Task: estimate the r²SCAN+D3(BJ) result for a (110)-oriented Si₂CGe surface in No. 42 (13.0 Å film).
Answer: electron affinity (EA) 4.48 eV

Q: What does HISS give for a (112̄0)-oriented BaCdOPo surface in No. 186 (11.1 Å film)?
A: The electron affinity (EA) is 2.62 eV.

Task: estimate the HLE16 result for a (110)-oriented In₂SbBi surface in No. 122 (4.7 Å film).
Answer: electron affinity (EA) 4.25 eV

Q: What does GGA-PBEsol give for Ge substituting for As in a sheet of AsP (6.25% Ge)?
A: The electron affinity (EA) is 4.93 eV.

Task: estimate the r²SCAN+D3(BJ) result for a sheet of UB2O6 in C2/c (2 layers).
Answer: electron affinity (EA) 5.43 eV

Q: What does HSE give for the (11-20) surface of Pb2CdSe2Te in P-3m1 (8.6 Å film)?
A: The electron affinity (EA) is 3.51 eV.

Experiment gives SiC (4H, P63mc) an electron affinity of 3.8 eV (approximate value).
Task: estimate the r²SCAN result for a (010)-oriented SiC surface in No. 38 (12.6 Å film).
Answer: electron affinity (EA) 4.32 eV

Task: estimate the HSE03 result for a (110)-oriented Cs₂GeBr₆ surface in No. 225 (3.8 Å film).
Answer: electron affinity (EA) 4.37 eV